DFT results

1. LaBN in Cmcm: r2SCAN volume-normalised absorption cross-section of a small spherical particle in water over 400–700 nm 21 μm²/μm³, volume-normalised absorption cross-section of a small spherical particle in water over 700–1350 nm 12 μm²/μm³
2. Ti3Hf2N4 in P-3m1, #164: r2SCAN volume-normalised absorption cross-section of a small spherical particle in water over 400–700 nm 25 μm²/μm³, volume-normalised absorption cross-section of a small spherical particle in water over 700–1350 nm 6.2 μm²/μm³
3. Pt3ScY2Si4 in P-4m2, #115: r2SCAN volume-normalised absorption cross-section of a small spherical particle in water over 400–700 nm 17 μm²/μm³, volume-normalised absorption cross-section of a small spherical particle in water over 700–1350 nm 7.1 μm²/μm³
4. MgLa4 in R-3m, #166: r2SCAN volume-normalised absorption cross-section of a small spherical particle in water over 400–700 nm 16 μm²/μm³, volume-normalised absorption cross-section of a small spherical particle in water over 700–1350 nm 3.7 μm²/μm³
5. GaNb4SiC2 in P-6m2, #187: r2SCAN volume-normalised absorption cross-section of a small spherical particle in water over 400–700 nm 12 μm²/μm³, volume-normalised absorption cross-section of a small spherical particle in water over 700–1350 nm 4.8 μm²/μm³
6. Sn2Ag2La in P2_1/m, #11: r2SCAN volume-normalised absorption cross-section of a small spherical particle in water over 400–700 nm 16 μm²/μm³, volume-normalised absorption cross-section of a small spherical particle in water over 700–1350 nm 5.8 μm²/μm³
7. AlGaLa in C2/m, #12: r2SCAN volume-normalised absorption cross-section of a small spherical particle in water over 400–700 nm 12 μm²/μm³, volume-normalised absorption cross-section of a small spherical particle in water over 700–1350 nm 4.5 μm²/μm³
8. Mg4ScLa in F-43m, #216: r2SCAN volume-normalised absorption cross-section of a small spherical particle in water over 400–700 nm 20 μm²/μm³, volume-normalised absorption cross-section of a small spherical particle in water over 700–1350 nm 5.9 μm²/μm³
9. SnNiSc2 in P2_1/m, #11: r2SCAN volume-normalised absorption cross-section of a small spherical particle in water over 400–700 nm 17 μm²/μm³, volume-normalised absorption cross-section of a small spherical particle in water over 700–1350 nm 4.8 μm²/μm³
10. Mn3GeN in Pm-3m: r2SCAN volume-normalised absorption cross-section of a small spherical particle in water over 400–700 nm 17 μm²/μm³, volume-normalised absorption cross-section of a small spherical particle in water over 700–1350 nm 6.0 μm²/μm³
11. Au2NaCs2 in C2/c, #15: r2SCAN volume-normalised absorption cross-section of a small spherical particle in water over 400–700 nm 22 μm²/μm³, volume-normalised absorption cross-section of a small spherical particle in water over 700–1350 nm 14 μm²/μm³
12. In2YCaTe4 in P2/m, #10: r2SCAN+rVV10 volume-normalised absorption cross-section of a small spherical particle in water over 400–700 nm 6.6 μm²/μm³, volume-normalised absorption cross-section of a small spherical particle in water over 700–1350 nm 2.8 μm²/μm³